DFT results

[DFT-r2SCAN] monoclinic Li2GaAlSi2O8·2H2O (P2_1): mean electron mass = 0.54 electron masses
[r2SCAN+rVV10] CaAgScCl6 (P-31c): mean electron mass = 2.30 electron masses
[DFT-r2SCAN] M'-type GdTaO4: mean electron mass = 2.40 electron masses
[r2SCAN+U+rVV10] trigonal CsNiSbCl6 (P312): mean electron mass = 21.00 electron masses
[DFT-r2SCAN] orthorhombic KSCN: mean electron mass = 0.97 electron masses
[DFT-r2SCAN] monoclinic TmMo2SbO9 (C2/c): mean electron mass = 2.70 electron masses
[DFT-r2SCAN] Tb3SbO7 (Cmcm): mean electron mass = 0.55 electron masses
[r2SCAN+U] orthorhombic K3CrO4 (Fmm2): mean electron mass = 12.00 electron masses
[r2SCAN+U] Na3UO4 (I4/mmm): mean electron mass = 4.50 electron masses
[r2SCAN+rVV10] RbReCl4 (Cmcm): mean electron mass = 9.00 electron masses
[r2SCAN+rVV10] monoclinic K3NpTi2Te6 (C2/m): mean electron mass = 0.67 electron masses
[DFT-r2SCAN] orthorhombic Nb3O7F (Cmmm): mean electron mass = 0.51 electron masses
[r2SCAN+rVV10] CCl4-III: mean electron mass = 6.40 electron masses
[DFT-r2SCAN] monoclinic Na2HAsO4 (P2_1): mean electron mass = 0.50 electron masses
[r2SCAN+U] trigonal Ra3MnTa2O9 (P-3m1): mean electron mass = 1.20 electron masses
[r2SCAN+rVV10] monoclinic CH8CuN2O5P2 (C2/c): mean electron mass = 22.00 electron masses
[r2SCAN+rVV10] trigonal KSrPmBr6 (P-31c): mean electron mass = 4.00 electron masses
[DFT-r2SCAN] cubic Cs2RbTlF6 (Fm-3m): mean electron mass = 0.80 electron masses
[r2SCAN+U+rVV10] tetragonal Rb4Mn3Cl10 (I4/mmm): mean electron mass = 1.50 electron masses
[r2SCAN+U] orthorhombic CsGdCoO3 (Cmcm): mean electron mass = 1.20 electron masses
[HSE06+SOC] BiSiTe3 (P-31m): mean electron mass = 0.14 electron masses
[DFT-r2SCAN] orthorhombic Na5InO4 (Pmmn): mean electron mass = 0.38 electron masses
[DFT-r2SCAN] orthorhombic Sr3ZrF10 (Cmcm): mean electron mass = 12.00 electron masses
[DFT-r2SCAN] triclinic Bi2S6O21 (P-1): mean electron mass = 2.60 electron masses